Calculated properties

Task: estimate the harmonic transition-state theory on optB88-vdW//rev-vdW-DF2 result for the reaction HI* → H* + I* on Al-terminated D023-ZrAl3(110) (remark: the same calculation in rev-vdW-DF2 missed its lab check on barriers).
Answer: log10 k_f(200 °C) in s⁻¹ 12.3, log10 k_f(300 °C) in s⁻¹ 12.3, log10 k_f(400 °C) in s⁻¹ 12.2, lg(k_rev/s⁻¹) at 300 °C, site-normalised, unit coverages -3.4 and log10 of the probability of reaction per surface impingement from the gas at 300 °C 0.0

Q: What does DFT (r2SCAN) give for argon in an interstitial position (Ar_i) in inverse spinel Zn2SnO4 [P4_122] (remark: the guest may have taken a host atom's site; this charge state isn't settled)?
A: The QTAIM charge of the Ar atom with the defect in the +3 charge state is 0.00 e.

Q: What does HSE06-D3(BJ)//r2SCAN+rVV10 give for the reaction Hf(acac)4* + 4 H* (on O) → Hf vacancy holding 4 H + Hf(acac)4(g) at a top Hf atom (originally bonded to 6 O) on bare (-111) surface of monoclinic HfO2 (1.31 nm² cell) (remark: not checked against measurements; a state may be metastable; crowded by its periodic images)?
A: The desorption energy of the volatile etch product is 4.39 eV.

Q: What does DFT (r2SCAN) give for sodium diffusion via vacancies in Ru1 Ti1 [Pm-3m] (on Ru's site, paired with a vacancy of Ru) (remark: this method missed its lab check; an upper bound)?
A: The activation energy of diffusion at a fixed vacancy concentration is 4.04 eV.

Q: What does r2SCAN ΔSCF on r2SCAN+rVV10 geometries give for an N atom (bonded to 2 C and Hf; one of 3 alike) of intact adsorbed Hf(NEtMe)4 on fluorinated m-HfO2(-111) slab with 18.3 F atoms per nm² of surface (coverage 0.76 per nm²) (remark: not checked against measurements; the surface is metastable, as it has a lower form; a bond of the surface opens)?
A: The nitrogen 1s core-level shift (CLS) from the N site with 2 C and one Hf as nearest neighbours in an isolated Hf(NEtMe)4 molecule is 0.96 eV, the N 1s binding energy shift excluding final-state screening, with respect to N bonded to 2 C and Hf in gas-phase TEMAHf is 1.77 eV and the screening part of the N 1s CLS (ref. N bonded to 2 C and Hf in TEMAH gas) is -0.81 eV.

Q: What does transition-state theory on rev-vdW-DF2//r2SCAN+rVV10 give for the reaction H(g) + F* → HF(g) (abstraction by a radical) at a surface Ge atom on Ge(111) surface with F termination (1.25 nm² cell) (remark: r2SCAN+rVV10 missed its lab check on barriers)?
A: The log10 of the reaction rate per free site in s⁻¹ from the gas at 1 Torr and 300 °C is 5.4 and the log10 of the reaction rate per free site in s⁻¹ from the gas at 1 Torr and 400 °C is 5.5.

Q: What does G0W0@ωB97X-D3(BJ)//ωB97X-D3(BJ) give for gaseous ScBr2(NH2) (name: amidodibromoscandium) (remark: not checked against measurements)?
A: The electron binding energy of occupied level 1, numbered downward from the highest with degenerate levels taken together is 10.5 eV, the electron binding energy of occupied level 2, numbered downward from the highest with degenerate levels taken together is 10.6 eV, the electron binding energy of occupied level 3, numbered downward from the highest with degenerate levels taken together is 10.9 eV, the electron binding energy of occupied level 4, numbered downward from the highest with degenerate levels taken together is 11.4 eV, the electron binding energy of occupied level 5, numbered downward from the highest with degenerate levels taken together is 11.9 eV and the electron binding energy of occupied level 6, numbered downward from the highest with degenerate levels taken together is 13.5 eV.

Task: estimate the HSE06 on r2SCAN+rVV10 geometries result for wz-GaN with a cation-site Gd concentration of 33.3% ((0001) film at +3% biaxial strain, one quasi-random Ga32Gd16N48 cell, lowest unconstrained path found for polarization reversal in 48 formula units) (remark: not checked against measurements).
Answer: polarisation switching barrier 41.8 meV per formula unit